Simulation summary

PET-OMat-S+D3(BJ) (machine-learned potential) run on Al4SbAs3 (space group P-43m) finished: shear modulus (VRH average) = 34.88 GPa, Young's modulus (Voigt–Reuss–Hill average) = 89.23 GPa, highest phonon frequency at q = 0 for the cell used in the calculation = 386.6 cm⁻¹, alloy formation enthalpy from the F-43m parent compounds AlAs and AlSb = 24.91 meV atom⁻¹, Poisson's ratio (Hill) = 0.279, empirical Vickers hardness estimate = 5.267 GPa
r²SCAN+rVV10 run on Cr2Se3S (space group Cm) (remark: doubtful: it relaxed to a cell whose proportions differ from the given one's by over 8%) finished: shear modulus (VRH average) = 20.99 GPa, Young's modulus (Voigt–Reuss–Hill average) = 53.75 GPa, highest phonon frequency at q = 0 for the cell used in the calculation = 357.9 cm⁻¹, largest atomic spin magnetic moment = 2.482 μ_B, alloy formation enthalpy from the P63/mmc parent compounds CrS2 and CrSe2 = -50.63 meV atom⁻¹, Poisson's ratio (Hill) = 0.280